Calculated properties

Ge$_4$NbTi (F222) by r2SCAN → phonon-limited resistivity at 300 K 22.8 μΩ cm
Al$_3$AsN$_2$ (P3m1) by r2SCAN (remark: without LO-TO splitting) → highest zone-center phonon frequency 712 cm-1
rhombohedral Cd₄SSeTe₂ (#160) by Stillinger-Weber (force field) → volume 29.9 Å³/atom
Mn$_2$O$_6$Pb (P$\bar{3}$1m) by HSE12s (remark: not the ground state) → net magnetic moment 0.67 μB/atom
MoTa$_3$ (P2/m) by WC → computed band gap 0.00 eV
rhombohedral diantimony tritelluride by HISS+SOC (remark: doubtful: the gap is so narrow that the bands may be crossed or inverted) → computed smallest direct gap 0.015 eV
L10 CuPd (P4/mmm) by r2SCAN (remark: doubtful) → density of states within about 0.4 eV of the Fermi level 1.021 states/eV per atom
TlTeO3F (P21/m) by TASK → mean electron effective mass 0.61 m_e